Calculated properties

Mg4HfIn7 in P-3m1
functional: r2SCAN meta-GGA
colour CIELAB (L*): 92
colour CIELAB (a*): -1
colour CIELAB (b*): -1
colour CIELAB (C*): 1

Zr₃PtGa₃ in C2/m, No. 12
functional: r2SCAN meta-GGA
colour CIELAB (L*): 75
colour CIELAB (a*): 1
colour CIELAB (b*): 5
colour CIELAB (C*): 5

CuAg8Zn2 in C2/m
functional: r2SCAN meta-GGA
colour CIELAB (L*): 95
colour CIELAB (a*): -2
colour CIELAB (b*): 16
colour CIELAB (C*): 16

MoRh₂ in Pnma, No. 62
functional: r2SCAN meta-GGA
colour CIELAB (L*): 86
colour CIELAB (a*): -1
colour CIELAB (b*): 0.00
colour CIELAB (C*): 1